First-principles data

bare m-ZrO2(-111) surface, surface Zr atom (bonded to 6 O, and to S of the adsorbate; 1.3 Å below the adsorbate-free surface's top heavy atom) beside reacted MeSH (split into CH3S (on Zr) and H (on O)), surface concentration Γ = 0.75 nm⁻² | r²SCAN on r²SCAN+rVV10 geometries (remark: other products may be lower) | Bader charge on Zr in the ground state 2.59 e | Bader atomic charge q(Zr) in the core-hole final state, hole charge counted 2.58 e